DFT results

| Formula | Case | Method | Remark | Co 2p3/2 relative binding energy (substrate line set to zero) [eV] |
|---|---|---|---|---|
| clean Co(0001) | surface Co atom (bonded to 9 Co, and to C and Ga of the adsorbate; 0.2 Å above the adsorbate-free surface's top heavy atom) beside intact adsorbed GaMe3, areal coverage of 1.19 per square nanometer | RPBE ΔSCF on r2SCAN+rVV10 geometries | its lab check passed, but had no case like this; at best metastable, as a reacted form is lower; about the mean of a spin-split line | -0.17 |